Within r²SCAN with HSE06 band edges, a Pd-on-Zr substitution in polar orthorhombic zirconia (Δμ_i = 0 for all elements, relative to the elemental phases) (remark: not checked against measurements) is found to have a formation energy for E_F in the middle of the band gap of 10.34 eV and a q minimizing the formation energy E_f(q) at E_F = E_g/2 above the VBM of -1 e.

Within a collision-limit estimate on PBE0-D3(BJ), the gas-phase reaction WOF4(PMe3) → WOF4 + PMe3 (remark: not checked against measurements) is found to have a log10 k_∞ (s⁻¹), upper bound, 200 °C of 6.7, a log10 k_∞ (s⁻¹), upper bound, 300 °C of 8.6 and a log10 k_∞ (s⁻¹), upper bound, 400 °C of 9.9.